Calculated properties

Ca3Pt8As (R3m, no. 160) by r2SCAN meta-GGA → density of states at the Fermi level with spin-orbit coupling 0.46 per eV per atom
Rb2MnSiTe4 (I-42m, no. 121) by r²SCAN+rVV10 → in-plane (ab) hole effective mass 2.3 m_0, hole effective mass along the c axis 1.5 m_0